First-principles data

[r²SCAN] Al3BN2P2 (#115), (001) biaxial strain, ε = +0.8%: strain energy per atom = 1.228 meV per atom, average in-plane stress (tensile positive) = 1.892 GPa
[r2SCAN+D3(BJ)] ZrSn2S4Se2 (#156), +1.5% uniaxial deformation along [11-20]: strain energy per atom = 1.910 meV per atom, uniaxial stress (+ tensile, − compressive) = 1.689 GPa
[r2SCAN+D4] InAl3Sb2As2 (Cm), +0.8% biaxial strain in the (010) plane: strain energy per atom = 1.367 meV per atom, average in-plane stress (tensile positive) = 1.004 GPa
[SevenNet-0 (machine-learned potential)] ScSnTe (P4/nmm), -0.5% biaxial strain in the (001) plane: strain energy per atom = 0.438 meV per atom, average in-plane stress (tensile positive) = -0.565 GPa